| compound | space group | functional | result |
|---|---|---|---|
| WVNb14 | P4/mmm | r2SCAN | Nb-4d N(EF) per eV per Nb atom 0.99; V-3d N(EF) per eV per V atom 0.92; W-5d N(EF) per eV per W atom 0.79 |
| Ta6MoOs | I4/mmm | r2SCAN | Ta-5d N(EF) per eV per Ta atom 0.51; Mo-4d N(EF) per eV per Mo atom 0.40; Os-5d N(EF) per eV per Os atom 0.22 |
| Zn2Ag4MgSr | R-3m | r2SCAN | Sr-4d N(EF) per eV per Sr atom 0.78; Ag-4d N(EF) per eV per Ag atom 0.037; Zn-3d N(EF) per eV per Zn atom 0.006 |
| CuNi3Ca2Si4 | P-4m2 | r2SCAN | Ca-3d N(EF) per eV per Ca atom 0.38; Ni-3d N(EF) per eV per Ni atom 0.47; Cu-3d N(EF) per eV per Cu atom 0.15; Si-3p N(EF) per eV per Si atom 0.44 |
| AlAu3Cu4 | P4/mmm | r2SCAN | Cu-3d N(EF) per eV per Cu atom 0.097; Au-5d N(EF) per eV per Au atom 0.074; Al-3p N(EF) per eV per Al atom 0.27 |
| GaAu14Pd | Amm2 | r2SCAN | Pd-4d N(EF) per eV per Pd atom 0.34; Au-5d N(EF) per eV per Au atom 0.094; Ga-4s N(EF) per eV per Ga atom 0.11; Ga-4p N(EF) per eV per Ga atom 0.56 |
| Al18Cr2Mg3 | Fd-3m | r2SCAN | Cr-3d N(EF) per eV per Cr atom 0.78; Al-3p N(EF) per eV per Al atom 0.18 |
| Ga2Y6S | P21/c | r2SCAN | Y-4d N(EF) per eV per Y atom 0.53; Ga-4s N(EF) per eV per Ga atom 0.010; Ga-4p N(EF) per eV per Ga atom 0.18; S-3p N(EF) per eV per S atom 0.029 |
| Ag3Cl8 | C2/m | r2SCAN+rVV10 | Ag-4d N(EF) per eV per Ag atom 0.13; Cl-3p N(EF) per eV per Cl atom 0.098 |
| Zr5Si3S | P63/mcm | r2SCAN | Zr-4d N(EF) per eV per Zr atom 0.52; Si-3p N(EF) per eV per Si atom 0.072; S-3p N(EF) per eV per S atom 0.046 |
| Ir6RuCo | P4/mmm | r2SCAN | Co-3d N(EF) per eV per Co atom 0.93; Ru-4d N(EF) per eV per Ru atom 0.80; Ir-5d N(EF) per eV per Ir atom 0.65 |
| InCu2Se2S | Cc | r2SCAN | Cu-3d N(EF) per eV per Cu atom 0.60; In-5s N(EF) per eV per In atom 0.012; In-5p N(EF) per eV per In atom 0.045; Se-4p N(EF) per eV per Se atom 0.51; S-3p N(EF) per eV per S atom 0.52 |
| Sc4AgAu2Zn | R-3m | r2SCAN | Sc-3d N(EF) per eV per Sc atom 0.82; Ag-4d N(EF) per eV per Ag atom 0.055; Au-5d N(EF) per eV per Au atom 0.095; Zn-3d N(EF) per eV per Zn atom 0.012 |
| Ni3Hf2As3 | Pnma | r2SCAN | Hf-5d N(EF) per eV per Hf atom 0.54; Ni-3d N(EF) per eV per Ni atom 0.61; As-4s N(EF) per eV per As atom 0.018; As-4p N(EF) per eV per As atom 0.23 |
| Zn5MoZr6 | Cmmm | r2SCAN | Zr-4d N(EF) per eV per Zr atom 0.93; Mo-4d N(EF) per eV per Mo atom 0.33; Zn-3d N(EF) per eV per Zn atom 0.014 |
| IrMo3Ti4 | Pmmm | r2SCAN | Ti-3d N(EF) per eV per Ti atom 0.93; Mo-4d N(EF) per eV per Mo atom 1.18; Ir-5d N(EF) per eV per Ir atom 0.21 |
| Ga7Co3 | Im-3m | r2SCAN | Co-3d N(EF) per eV per Co atom 0.91; Ga-4s N(EF) per eV per Ga atom 0.044; Ga-4p N(EF) per eV per Ga atom 0.16 |
| Al3PtTi12 | P4/mmm | r2SCAN | Ti-3d N(EF) per eV per Ti atom 1.18; Pt-5d N(EF) per eV per Pt atom 0.25; Al-3p N(EF) per eV per Al atom 0.12 |
| Co2TiHf2Si3 | Cmcm | r2SCAN | Hf-5d N(EF) per eV per Hf atom 0.56; Ti-3d N(EF) per eV per Ti atom 1.38; Co-3d N(EF) per eV per Co atom 0.72; Si-3p N(EF) per eV per Si atom 0.12 |
| CrMoSe4 | P-6m2 | r2SCAN+rVV10 | Cr-3d N(EF) per eV per Cr atom 0.26; Mo-4d N(EF) per eV per Mo atom 0.071; Se-4p N(EF) per eV per Se atom 0.068 |
| MgRh2Ge | Fm-3m | r2SCAN | Rh-4d N(EF) per eV per Rh atom 0.36; Ge-4s N(EF) per eV per Ge atom 0.024; Ge-4p N(EF) per eV per Ge atom 0.24 |
| SnGa6 | P4/nbm | r2SCAN | Ga-4s N(EF) per eV per Ga atom 0.065; Ga-4p N(EF) per eV per Ga atom 0.26; Sn-5s N(EF) per eV per Sn atom 0.068; Sn-5p N(EF) per eV per Sn atom 0.29 |
| AlPd5Sc2 | Pbam | r2SCAN | Sc-3d N(EF) per eV per Sc atom 0.60; Pd-4d N(EF) per eV per Pd atom 0.33; Al-3p N(EF) per eV per Al atom 0.66 |
| IrFeSrAs2 | I-4m2 | r2SCAN | Sr-4d N(EF) per eV per Sr atom 0.32; Fe-3d N(EF) per eV per Fe atom 1.11; Ir-5d N(EF) per eV per Ir atom 0.83; As-4s N(EF) per eV per As atom 0.023; As-4p N(EF) per eV per As atom 0.30 |